Calculated properties

## Sc2NiAl (P4/mmm)
AM05 results
ΔH_f: -0.47 eV per atom

## hexagonal VPdS2 (P-6m2)
hybrid DFT (HSE06) results
ΔH_f: -0.87 eV per atom

## monoclinic MgCu2SnSeTe3 (Cm)
PET-MAD-S 1.6+D3(BJ) (machine-learned potential) results
ΔH_f: -0.42 eV per atom

## monoclinic Rb2NaRhI4Br2 (C2/m)
MACE-MPA-0+D3(BJ) (machine-learned potential) results
ΔH_f: -1.31 eV per atom